Computed values

Formula, Symmetry, Method, net magnetization [Bohr magnetons per atom]
In3SnSi4O14, P2, DFT (r2SCAN), 0.00
Ca2In2Te3, R-3m, DFT (r2SCAN), 0.00
Bi3NbO7, C2221, hybrid DFT (HSE06), 0.00
KGe2AsTe, P42, DFT (r2SCAN), 0.00